Calculated properties

Formula	Space group	Case	Method	Remark	Result
ZrSi2	Cmcm	self-supporting film (orientation (010), thickness 0.99 nm), 6-atomic-layer slab, both surfaces Si-terminated, unrelaxed spacing of 2.14 Å to the subsurface Zr layer, T = 300 K, transport along [001]	PBEsol on rescaled r²SCAN geometries	not checked against measurements	G_ball/W (ΔE_F = -0.2 eV) 10.7 G₀/nm; G_ball/W (ΔE_F = -0.1 eV) 11.3 G₀/nm; G_ball/W (ΔE_F = +0.1 eV) 8.85 G₀/nm; G_ball/W (ΔE_F = +0.2 eV) 7.49 G₀/nm
α-Al2O3	-	F incorporated on the O sublattice complexed with Ge incorporated on the Al sublattice, charge +1, spin 1/2, about C1 symmetry, nucleus: O with 1 Ge at 1.88 Å and 3 Al at 1.89 to 2.05 Å, 1.88 Å from the atom with the most spin	HSE06	this charge is never the stable one	isotropic hyperfine parameter a for ¹⁷O -8.49 MHz; ¹⁷O anisotropic HFCC A_aniso (A∥ = A_iso + 2A_aniso) -3.41 MHz; N↑ − N↓ in the atom's Voronoi cell 0.016 electrons; integrated s spin density inside the atomic PAW sphere 0.001 electrons; PAW-sphere p spin population of the atom 0.013 electrons
OsAl	Pm-3m	freestanding [100]-oriented nanowire, 0.83 nm in diameter,, 12-atom Al6Os6 repeat unit, axial transport at 300 K, atomic-sphere projection	r2SCAN	magnetic here, unlike the bulk, perhaps spuriously; functionals differ widely on its moments; its moments gain little, and may vanish with more k-points	ballistic conductance fraction at undercoordinated sites 77.0 %
In-Ga-Zn oxide (amorphous, 1:1:2 metal atomic ratio)	-	H atom (of a hydroxyl; nearest O at 0.996 and 1.65 Å; its O has Ga at 1.85 Å (which has 4 O), Zn at 1.97 Å (4 O)) at interstitial H (charge -1; as a hydroxyl; nearest metals Ga at 2.3 Å, Zn at 2.5 Å, Ga at 2.5 Å, Ga at 2.8 Å and Zn at 3.0 Å)	HSE06 on r²SCAN geometries	such values missed their lab check, which had only other elements; a learned potential made the glass; metals trap two of the electrons, and in HSE06 such forms are almost never as stable as charge +1; includes a lasting rearrangement of the glass	²H QCC (C_Q) 0.199 MHz; asymmetry parameter of the nuclear quadrupole interaction 0.11
In-Ga-Zn oxide (amorphous, 1:3:6 metal atomic ratio)	-	O atom (bonded to 4 Zn at 1.94 to 2.03 Å), quenched, defect-free, sample ID 6	r²SCAN with semicore states	such values missed their lab check; a learned potential made the glass	¹⁷O C_Q -3.06 MHz
C_O point defect close to the interface of amorphous HfO2 on amorphous InGaZnO4	-	3.1 Å from interface 1 on the amorphous InGaZnO4 side	HSE06	one site in one model; a metastable level; the glass itself may hold the carrier; includes a wider rearrangement of the stack; this method missed its lab check	ε(+1/0) − E_VBM, a-InGaZnO4 2.50 eV; ε(-1/-2) − E_VBM, a-InGaZnO4 2.61 eV
C substituting for Si near the SiO2/4H-SiC interfaces on the (0001) and (000-1) faces, model 3	-	SiO2/4H-SiC interface #1 (Si-face, (0001)), 5.1 Å on the amorphous SiO2 side, bonded to 4 O	HSE06	one site in one model; its depth differs with its charge	net spin magnetic moment in charge state -2 0.00 Bohr magnetons; shortest interatomic distance from the C atom to a bonded neighbour, O, charge state -2 1.197 Å; IAO atomic charge of C for the defect in charge state -2 0.33 e
zinc-blende InP	F-43m	Mg on In's site next to P on In's site, charge 0, spin 1/2, about C1 symmetry, nucleus: P with 1 P at 2.27 Å and 3 In at 2.61 to 2.65 Å, 4.05 Å from the atom with the most spin	DD-PBE0 on HSE06 geometries	-	N↑ − N↓ in the atom's Voronoi cell 0.077 electrons
Sr,Ta-codoped polar orthorhombic Hf0.5Zr0.5O2 (Pca2₁) with 3.12% Sr and 6.25% Ta on the cation sites	-	stress-free, Zr15Hf14Ta2SrO64 SQS supercell, one configuration	r²SCAN+rVV10	not checked against measurements	tr(ε_∞)/3 4.92
HCOOH* → HCOO* + H* on Cp-precovered Ru(10-15) (1.8 Cp/nm²)	-	cell cross-section 1.69 nm^2	rev-vdW-DF2	this method missed its lab check on clean surfaces' barriers; any barrier to entering the layer is left out	saddle-point energy with respect to the gaseous reactant -0.86 eV
gas-phase dissociation CrO2Et2 → CrO2Et + C2H5	-	-	B2GP-PLYP-D3(BJ)//ωB97X-D3(BJ)	not checked against measurements; the double hybrid and the other functionals disagree; spin-contaminated	BDE at 0 K 3.03 eV
Sb at the Σ5 (210)[001] symmetric tilt grain boundary in bcc Mo	-	one solute atom per 0.89 nm²	PBEsol	only its sign in r2SCAN was checked against measurements	Rice-Wang strengthening energy per solute atom (positive = strengthening, negative = embrittling), solute left at its as-cleaved site -1.86 eV